Simulation summary

Calculations on SiH4/Cu(111) with optB88-vdW//rev-vdW-DF2 (remark: the same calculation in rev-vdW-DF2 missed its lab check) yield an adsorbate binding energy (negative = attractive) of -0.17 eV.
Calculations on SiH2(NMe2)2 adsorbed on Ir(111), with a quarter layer of O in fcc hollows (2×2) (molecular adsorption, coverage 0.98 nm⁻²) with rev-vdW-DF2 (remark: not checked against measurements; at best metastable, as a reacted form is lower in r2SCAN+rVV10) yield an electronic adsorption energy ΔE_ads, exothermic negative of -1.55 eV.
Calculations on EtCpH adsorbed on the Co(0001) surface (EtCpH: 1-ethylcyclopentadiene) with RPBE//rev-vdW-DF2 (remark: the same calculation in rev-vdW-DF2 missed its lab check) yield an adsorbate binding energy (negative = attractive) of 0.15 eV and a ΔEf [CH4(g)/H2(g) reference] of 8.09 eV.
With RPA@PBEsol//r²SCAN+rVV10, we obtain for AlMe3/Ge(100)-(2×1):H with one H on each dimer atom (molecular adsorption, coverage 0.78 nm⁻²) (remark: not checked against measurements; counts from the monomer, though the vapour can be largely dimers) an electronic adsorption energy ΔE_ads, exothermic negative of -0.45 eV.
Calculations on CH3CH2CH2CH3/Mo(110) with rev-vdW-DF2 (remark: this method missed its lab check) yield an adsorbate binding energy (negative = attractive) of -0.48 eV and a ΔEf [CH4(g)/H2(g) reference] of 1.47 eV.
With RPA@PBEsol//r²SCAN+rVV10, we obtain for CF2 adsorbed on Si0.5Ge0.5(100)-(2×1), with one H on each dimer atom (coverage 0.82 per nm², intact) (remark: not checked against measurements; one random arrangement of the alloy; at best metastable, as a reacted form is lower in r2SCAN+rVV10) an electronic adsorption energy ΔE_ads, exothermic negative of -0.03 eV.
Calculations on CH2 on the bare (101) surface of anatase TiO2 (molecular adsorption, coverage 0.86 nm⁻²) with RPBE-D3//r²SCAN+rVV10 (remark: not checked against measurements) yield an electronic adsorption energy ΔE_ads, exothermic negative of -2.91 eV.
With RPBE-D3//r²SCAN+rVV10, we obtain for HCOOH on free-standing graphene (molecular adsorption, coverage 0.77 nm⁻²) an electronic adsorption energy ΔE_ads, exothermic negative of -0.23 eV.
With RPBE//rev-vdW-DF2, we obtain for the cyclo[C(CHCH3)CHCHCHCH] ring on Ni-terminated Ni2Si(100), δ phase, axes ordered b < a < c (remark: the same calculation in rev-vdW-DF2 missed its lab check) an adsorbate binding energy (negative = attractive) of -1.12 eV and a ΔEf [CH4(g)/H2(g) reference] of 7.91 eV.
With r²SCAN+rVV10, we obtain for SiCl4 on clean NiO(100) (molecular adsorption, coverage 0.73 nm⁻²) (remark: not checked against measurements; no Hubbard U) an electronic adsorption energy ΔE_ads, exothermic negative of -1.87 eV.
With r²SCAN+rVV10, we obtain for N2O on unpassivated NiSi(010) in Pnma notation (short axis = b) (molecular adsorption, coverage 0.89 nm⁻²) (remark: not checked against measurements; the thin slab distorts; the surface is metastable, as it has a lower form; at best metastable, as a reacted form is lower in r2SCAN+rVV10; a bond of the surface opens) an electronic adsorption energy ΔE_ads, exothermic negative of -1.79 eV.
With ωB97M-V//r²SCAN+rVV10, we obtain for adsorbed Cr(CO)6 on a bare α-Al2O3 (0001) surface (molecular adsorption, coverage 0.73 nm⁻²) (remark: not checked against measurements) an electronic adsorption energy ΔE_ads, exothermic negative of -1.28 eV.